cubic CsSnCl3 by DFT-r2SCAN -> net magnetic moment μ 0.00 μB per atom
ScAg4 (I4/m) by DFT-r2SCAN -> net magnetic moment μ 0.00 μB per atom